Calculated properties

PBEsol run on KCuH2O2 (C2, No. 5) finished: electron band mass = 0.88 mₑ